First-principles data

compound  symmetry  theory  result
cubic Rb₆BaBr₈  #225  HSE06  computed bandgap 5.66 eV
Sc2Pt2Ag  P4/mbm  r²SCAN  elastic tensor component C11 167 GPa; elastic tensor component C12 115 GPa; elastic tensor component C13 106 GPa; elastic tensor component C33 150 GPa; elastic tensor component C44 48.6 GPa; elastic tensor component C66 51.8 GPa
rhombohedral Na₃Sr₃TcO₈  #166  HSE06  computed minimum vertical gap between the valence and conduction bands 1.78 eV; computed Eg^SOC 1.73 eV
cubic Fr₂NaLuBr₆  #225  r²SCAN + spin-orbit coupling  r²SCAN energy gap with spin-orbit interaction 4.92 eV